{"compound": "Nb2CuSe6", "space_group": "No. 12", "method": "optB88-vdW", "remark": "doubtful: it includes the strain energy of another functional's geometry", "E_form [eV/atom]": -0.59}